1. W (No. 229), ordered Ni-for-W substitution (1 per 16 W sites), uncharged W₁₅Ni ordered cell, symmetry Pm-3m, pulled along [100] under uniaxial stress: r2SCAN separation of the neighboring tungsten atoms pulled apart most under tensile loading to 0% strain 3.139 Å, separation of the neighboring tungsten atoms pulled apart most under tensile loading to 1% strain 3.172 Å, separation of the neighboring tungsten atoms pulled apart most under tensile loading to 2.5% strain 3.222 Å, separation of the neighboring tungsten atoms pulled apart most under tensile loading to 5% strain 3.306 Å, separation of the neighboring tungsten atoms pulled apart most under tensile loading to 7.5% strain 3.393 Å, separation of the neighboring tungsten atoms pulled apart most under tensile loading to 10% strain 3.481 Å